First-principles data

We ran PET-OMAD-S (machine-learned potential) on Ru4Al3Ge (Im-3m) and found that its polycrystalline transverse sound velocity is 3.443 km s⁻¹ and its Debye characteristic temperature from elastic data is 484.5 K.
We ran PET-OMat-S (machine-learned potential) on Co2Al3RuCu2 (I4mm) (remark: doubtful: it relaxed to a cell whose proportions differ from the given one's by over 8%) and found that its polycrystalline transverse sound velocity is 2.892 km s⁻¹ and its Debye characteristic temperature from elastic data is 416.0 K.
When Zr3Ru (No. 71) is calculated with PBEsol, the polycrystalline transverse sound velocity is 2.681 km s⁻¹ and the Debye characteristic temperature from elastic data is 332.2 K.
We ran PET-MAD-S 1.6 (machine-learned potential) on Cu2Al2TeSeS2 (P1) and found that its polycrystalline transverse sound velocity is 2.607 km s⁻¹ and its Debye characteristic temperature from elastic data is 313.9 K.
When Mg4CdSSe4 (Imm2) is calculated with r²SCAN, the polycrystalline transverse sound velocity is 2.239 km s⁻¹ and the Debye characteristic temperature from elastic data is 253.1 K.
We ran SevenNet-l3i5 (machine-learned potential) on Ta4HfNb3C4 (No. 1) and found that its polycrystalline transverse sound velocity is 2.722 km s⁻¹ and its Debye characteristic temperature from elastic data is 373.2 K.
We ran PBEsol on InAl2As2Sb (No. 6) and found that its polycrystalline transverse sound velocity is 2.574 km s⁻¹ and its Debye characteristic temperature from elastic data is 287.0 K.
When Ga2AlB3N2P4 (No. 8) is calculated with r²SCAN, the polycrystalline transverse sound velocity is 5.252 km s⁻¹ and the Debye characteristic temperature from elastic data is 731.9 K.